DFT-r2SCAN gives Cu2Sn3S7 (space group P63) a density of 4.68 g/cm³, an energy above competing phases of 109 meV/atom, a cohesive energy of 3.55 eV/atom and a states at Fermi level of 0.03 per eV per atom. DFT-r2SCAN predicts that RbK3Te4 (space group P-6m2) has a density of 3.32 g/cm³, an energy above competing phases of 4 meV/atom and a cohesive energy of 2.56 eV/atom. DFT-r2SCAN predicts that Tl2GeI4 (space group P21212) has a density of 5.56 g/cm³, an energy above competing phases of 16 meV/atom and a cohesive energy of 2.42 eV/atom. r2SCAN+rVV10 predicts that sulvanite Cu3NbS4 has a density of 4.25 g/cm³, an energy above competing phases of -28 meV/atom and a cohesive energy of 4.62 eV/atom. In the lab, SrI2 (Pbca) shows a density of 4.437 g/cm³ and a cohesive energy of 224.2 kcal/mol. r2SCAN+rVV10 predicts that SrI2 (space group Pnnm) has a density of 4.10 g/cm³, an energy above competing phases of 31 meV/atom and a cohesive energy of 3.53 eV/atom. DFT-r2SCAN predicts that Ag3Ir(CN)6 (space group P1) (NM calculation) has a density of 3.34 g/cm³ and a cohesive energy of 5.29 eV/atom. Experimentally, KCl (Fm-3m) has a density of 1.98 g/cm³ (sylvine) and a cohesive energy of 155 kcal/mol. r2SCAN+rVV10 gives rock-salt KCl (space group Fm-3m) a density of 2.04 g/cm³ and a cohesive energy of 3.41 eV/atom. r2SCAN+rVV10 predicts that Hf5CSb3 (space group P63/mcm) has a density of 12.31 g/cm³, an energy above competing phases of 44 meV/atom, a cohesive energy of 6.21 eV/atom and a states at Fermi level of 0.67 per eV per atom. DFT-r2SCAN gives TeS2 (space group P-3m1) a density of 4.10 g/cm³, an energy above competing phases of 113 meV/atom and a cohesive energy of 2.61 eV/atom. rev-vdW-DF2 predicts that Zn2P2Se6 (space group R-3) has a density of 4.84 g/cm³. DFT-r2SCAN predicts that LaTh2 (space group I4/mmm) has a density of 10.05 g/cm³, an energy above competing phases of 40 meV/atom, a cohesive energy of 5.23 eV/atom and a states at Fermi level of 1.51 per eV per atom. DFT (LDA) predicts that Cd5(BO3)3Br (space group Cm) has a density of 6.17 g/cm³. r2SCAN+rVV10 gives ZnGe2Se3 (space group R3m) a density of 5.37 g/cm³, an energy above competing phases of 75 meV/atom and a cohesive energy of 3.35 eV/atom. DFT-r2SCAN predicts that Mg3CuHg5 (space group I4mm) has a density of 10.58 g/cm³, an energy above competing phases of 58 meV/atom, a cohesive energy of 1.35 eV/atom and a states at Fermi level of 0.32 per eV per atom. r2SCAN+rVV10 gives Bi2TeI (space group R-3m) a density of 7.38 g/cm³, an energy above competing phases of 8 meV/atom, a cohesive energy of 2.54 eV/atom and a states at Fermi level of 0.01 per eV per atom. DFT-r2SCAN gives Tc7CuSi13 (space group Cc) a density of 6.38 g/cm³, an energy above competing phases of 95 meV/atom and a cohesive energy of 5.59 eV/atom. DFT-r2SCAN predicts that Sr7W4O19 (space group C2/m) has a density of 6.92 g/cm³, an energy above competing phases of 7 meV/atom and a cohesive energy of 6.23 eV/atom. DFT-r2SCAN gives CoMoN2 (space group P63/mmc) (NM calculation) a density of 8.47 g/cm³, a cohesive energy of 5.23 eV/atom and a states at Fermi level of 0.483 per eV per atom. DFT-r2SCAN gives HgTaS2 (space group P-6m2) a density of 8.45 g/cm³, a cohesive energy of 4.48 eV/atom and a states at Fermi level of 0.604 per eV per atom. r2SCAN+rVV10 predicts that K2PtCl6-type Rb2HfCl6 has a density of 3.70 g/cm³, an energy above competing phases of -108 meV/atom and a cohesive energy of 4.16 eV/atom. DFT-r2SCAN gives MgNiGe2 (space group Pbam) a density of 6.11 g/cm³, an energy above competing phases of 130 meV/atom, a cohesive energy of 3.67 eV/atom and a states at Fermi level of 0.32 per eV per atom. DFT-r2SCAN predicts that ThScPbBi (space group R3m) has a density of 9.38 g/cm³, a cohesive energy of 4.41 eV/atom and a states at Fermi level of 0.195 per eV per atom. r2SCAN+rVV10 gives SnCl3 (space group R3) a density of 3.28 g/cm³, an energy above competing phases of -6 meV/atom and a cohesive energy of 3.05 eV/atom. r2SCAN+rVV10 predicts that Ba2Pd2Tl (space group Immm) has a density of 8.23 g/cm³, a cohesive energy of 3.69 eV/atom and a states at Fermi level of 0.613 per eV per atom.